First-principles data

crystal; symmetry; case; theory; remark; result
MnFe₃; P4/mmm; under biaxial strain of +3% in the (100) plane; PET-OMat-S (machine-learned potential); -; "E_strained − E_unstrained 13.38 meV atom⁻¹; avg. in-plane stress (+ = tension) 6.271 GPa"
rhombohedral BaTiO3; R3m; +1.6% biaxial strain in the (10-10) plane; rigid-ion Morse (force field); doubtful; "E_strained − E_unstrained 6.122 meV atom⁻¹; avg. in-plane stress (+ = tension) 4.730 GPa"
ordered ZnS₀.₈Te₀.₂; I-4m2; under biaxial strain of +0.5% in the (001) plane; Stillinger-Weber (force field); -; "E_strained − E_unstrained 0.443 meV atom⁻¹; avg. in-plane stress (+ = tension) 0.654 GPa"
Th2S3-type Ti₂O₃; Pnma; under biaxial strain of +2% in the (001) plane; GFN1-xTB (tight binding); -; "E_strained − E_unstrained 6.915 meV atom⁻¹; avg. in-plane stress (+ = tension) 5.924 GPa"
Co₃NiSi₄; R3; -1.5% uniaxial strain parallel to [1-100]; GFN1-xTB (tight binding); -; "E_strained − E_unstrained 1.307 meV atom⁻¹; uniaxial stress σ (positive in tension) -2.354 GPa"
In₂GaP₃; I-4m2; under biaxial strain of -3% in the (001) plane; PBE; -; "E_strained − E_unstrained 14.27 meV atom⁻¹; avg. in-plane stress (+ = tension) -3.197 GPa"
Rb2MgZnF6; P4/mmm; +1.5% biaxial strain in the (001) plane; PET-OMAD-S (machine-learned potential); -; "E_strained − E_unstrained 2.446 meV atom⁻¹; avg. in-plane stress (+ = tension) 1.862 GPa"
KCd₄P₃; R-3m; under biaxial strain of +1.5% in the (0001) plane; PET-OMAD-S (machine-learned potential); -; "E_strained − E_unstrained 3.586 meV atom⁻¹; avg. in-plane stress (+ = tension) 1.571 GPa"